Calculated properties

[DFT (PBEsol)] Na2Tl3Br5, slab cut parallel to the (100) plane, slab thickness of about 13 Å, surface indexed in the ordered cell: electron affinity = 3.06 eV
[DFT (PBEsol)] (001)-oriented monoclinic Na5GaGe2 surface (P2_1/m), slab thickness = 8.1 Å: electron affinity = 2.46 eV
[MS1] (010)-oriented monoclinic SnBiSe3 surface (P2_1/m), slab thickness = 4.0 Å: electron affinity = 4.54 eV
[DFT (PBEsol)] (11-20)-oriented trigonal SrFeO6I surface (P312), slab thickness = 5.2 Å (remark: not the ground state; doubtful): electron affinity = 4.91 eV